Calculated properties

According to PBEsol+D3(BJ), orthorhombic Al$_4$PAs$_3$ (Pmm2) (-2.4% biaxial strain in (001), no Poisson relaxation) has a CBM effective mass of 0.29 m0.
According to rev-vdW-DF2, monoclinic WMo$_3$O$_{12}$ (tungsten molybdenum oxide) (Pm) has a CBM effective mass of 0.89 m0.
According to DFT (LDA), HfCl4 (P2/c) has a CBM effective mass of 1.80 m0.
According to LDA+U, triclinic CuMnO$_2$ (copper manganese oxide) (P$\bar{1}$) (at a pressure of 10 GPa) has a CBM effective mass of 0.94 m0.
At the PBE+D3(BJ) level, orthorhombic Bi$_2$Li$_2$SO$_3$ (Imm2) shows a CBM effective mass of 1.16 m0.
According to r2SCAN+D3(BJ)-ATM, rhombohedral LiNbS$_3$ (lithium niobium sulfide) (R3c) (-4.5% isotropic strain within the (0001) plane) (remark: doubtful) has a CBM effective mass of 1.02 m0.
At the DFT-PBEsol level, orthorhombic Pb$_3$ZrTi$_2$O$_9$ (lead zirconium titanium oxide) (Pmm2) (-0.75% uniaxial deformation along [100]) (remark: doubtful) shows a CBM effective mass of 1.08 m0.
At the optB88-vdW level, tetragonal BiOI shows a CBM effective mass of 0.25 m0.
At the DFT-PBEsol level, monoclinic SnGe$_4$Si (C2) (+1.8% [100]/[010] shear strain) (remark: doubtful: the gap is so narrow that the bands may be inverted) shows a CBM effective mass of 0.07 m0.
According to DFT (LDA), tetragonal CsLiPb$_2$Cl$_6$ (cesium lithium lead chloride) (P4/mmm) (at a pressure of 6 GPa) has a CBM effective mass of 0.27 m0.
According to DFT-PBEsol, tetragonal LaBiAl$_2$O$_6$ (lanthanum bismuth aluminum oxide) (P4/nbm) has a CBM effective mass of 0.58 m0.
According to DFT (r2SCAN), beta-Si$_3$N$_4$ (P6$_3$/m) (at a pressure of 3 GPa) has a CBM effective mass of 0.49 m0. Experiment gives Si3N4 (amorphous) an electron mass of 0.5 m_e (film, approximate value).